Simulation summary

r2SCAN ΔSCF on r2SCAN+rVV10 geometries run on bare Mo(110), surface Mo atom (bonded to 10 Mo, and to C of the adsorbate; level with the adsorbate-free surface's top heavy atom; one of 2 alike) beside intact adsorbed PhSH, coverage 0.89 per nm² (remark: its lab check passed, but had no case like this; at best metastable, as a reacted form is lower) finished: Fermi-referenced Mo 3d5/2 XPS binding energy calibrated to a single measured peak = 227.70 eV, Mo 3d5/2 binding energy shift relative to the substrate peak = -0.19 eV, initial-state contribution to the Mo 3d5/2 core-level shift relative to the substrate peak = -0.08 eV, final-state term of ΔEB(Mo 3d5/2) relative to the substrate peak = -0.11 eV